Calculated properties

- Ru(0001)-p(2×2)-O (θ = 1/4, hcp sites), C atom (in C8H13Pt; bonded to 3 H and C) of the adsorbed product of the step Pt(MeCp)Me3 → Pt(MeCp)Me2* + Me*, adsorption density 0.99 nm⁻²: RPBE ΔSCF on r2SCAN+rVV10 geometries (remark: its lab check passed, but had no case like this; the product may have lower forms; the hole is probably overscreened in this small cell; a charge-transfer final state, so the main line may lie higher) C 1s binding energy (referenced to the Fermi level, calibrated to one measured line) 285.80 eV
- interstitial H near the interface of SiO2 on the polar faces of 4H-SiC, 7.0 Å into the 4H-SiC from interface 2, the C face, (000-1), of 4H-SiC against SiO2, bonded to 1 C + 1 Si at charge +1, bonded to 4 Si at charge -1: HSE06 (remark: one site in one model; this method missed its lab check; includes rebonding) mass-weighted displacement ΔQ between charge states +1 and -1 3.5 amu^½ Å
- pair of neutral Mg and Xe atoms in vacuum, lowest electronic state found, relative to the separated-atom limit: scalar-relativistic CCSD(T) (remark: not checked against measurements) interaction potential at an internuclear distance of 1.8 Å 9.409 eV, interaction potential at an internuclear distance of 2 Å 5.183 eV, interaction potential at an internuclear distance of 2.2 Å 2.973 eV, interaction potential at an internuclear distance of 2.4 Å 1.788 eV, interaction potential at an internuclear distance of 2.6 Å 1.116 eV, interaction potential at an internuclear distance of 2.8 Å 0.710 eV
- tetragonal (P42/nmc) HfO2 with La on 18.8% of the cation sites and compensating vacancies on 4.69% of the O sites, stress-free, one quasi-random Hf26La6O61 cell: HSE06 on r2SCAN+rVV10 geometries (remark: not checked against measurements; the polar phase is strongly distorted; the tetragonal cell is distorted, and is tetragonal only on average) highest occupied electronic level measured from that of the polar Pca2_1 structure, with energies lined up at the anions 0.06 eV, CBM position referenced to the CBM of the polar Pca21 phase, using anion alignment 0.36 eV